Task: estimate the HSE06 on r²SCAN geometries result for an O atom (bonded to 1 In, 1 Ga and 2 Zn; 2.74 Å from the defect) at an O vacancy (charge +2; the missing O was bonded to 1 In and 3 Zn; nearest metals Zn at 2.0 Å, Zn at 2.1 Å, In at 2.3 Å, Zn at 2.6 Å and In at 3.2 Å) in amorphous InGaZnO$_4$ (remark: such values missed their lab check; a learned potential made the glass).
Answer: ¹⁷O quadrupole coupling C_Q (eQV_zz/h) -1.93 MHz